First-principles data

## silver–cadmium neutral-atom pair in isolation, lowest electronic state found, spin-unrestricted
scalar-relativistic MP2 results
remark: unlike r2SCAN's
excess of α over β electrons at an interatomic distance of 0.9 Å: 1

## nitrogen–strontium neutral-atom pair in isolation, lowest electronic state found, spin-unrestricted
scalar-relativistic r²SCAN results
excess of α over β electrons at an interatomic distance of 1 Å: 1
excess of α over β electrons at an interatomic distance of 1.1 Å: 1
excess of α over β electrons at an interatomic distance of 1.2 Å: 1
excess of α over β electrons at an interatomic distance of 1.3 Å: 1
excess of α over β electrons at an interatomic distance of 1.4 Å: 1
excess of α over β electrons at an interatomic distance of 1.5 Å: 1

## an isolated pair of neutral Li and Si atoms, lowest electronic state found, spin-unrestricted
scalar-relativistic PBE0 results
remark: unlike r2SCAN's
excess of α over β electrons at an interatomic distance of 1.4 Å: 1

## aluminum–barium neutral-atom pair in isolation, lowest electronic state found, spin-unrestricted
scalar-relativistic Hartree-Fock results
remark: unlike r2SCAN's
excess of α over β electrons at an interatomic distance of 0.45 Å: 3
excess of α over β electrons at an interatomic distance of 0.7 Å: 5
excess of α over β electrons at an interatomic distance of 1.3 Å: 3
excess of α over β electrons at an interatomic distance of 2 Å: 3
excess of α over β electrons at an interatomic distance of 2.2 Å: 3